Simulation summary

Within PET-OMat-S (machine-learned potential), LaCa$_{6}$ (space group R$\bar{3}$) (remark: without LO-TO splitting) is found to have a highest-frequency Γ mode without LO–TO splitting of 143 1/cm.
Within CHGNet 0.3.0 (machine-learned potential), ZnInPO (space group Pmc2$_{1}$) ([100] axis strained uniaxially by -1.5%) (remark: doubtful: it relaxed to a cell whose proportions differ from the given one's by over 8%) is found to have a strain energy E$_{s}$ of 0.482 meV/atom and a tension-positive uniaxial stress of -0.554 GPa.
BaIrGa2 (space group R-3m) was studied in SevenNet-0 (machine-learned potential), where its elastic-constant Debye temperature T$_{D}$ equals 144.3 K.
strontium superoxide (space group P2/m) was studied in DFT (LDA) (remark: doubtful: it includes the strain energy of another functional's geometry), where its ΔH$_{f}$ equals -1.24 eV atom⁻¹.
Within evGW0@r2SCAN, NaLiCrO$_{4}$ (space group I$\bar{4}$) is found to have a calculated bandgap energy of 6.97 eV.
ordered RuNi$_{3}$Si$_{1.5}$Ge$_{0.5}$ (space group Pm) ((100) plane strained biaxially by -0.5%) was studied in DFT-r2SCAN, where its electronic density of states near the Fermi level (within about 0.4 eV) equals 0.571 states/eV per atom, its strain energy E$_{s}$ equals 0.564 meV/atom and its average of the two in-plane principal stresses (tension taken as positive) equals -1.508 GPa.
Within GAM, Ni$_{7}$Ge$_{3}$Si (space group P$\bar{6}$m2) (remark: doubtful: it includes the strain energy of another functional's geometry) is found to have a ΔH$_{f}$ of -0.49 eV atom⁻¹.
Sr4AuIn3 (space group Pmm2) was studied in HSE12, where its electronic density of states near the Fermi level (within about 0.2 eV) equals 0.503 states/eV per atom.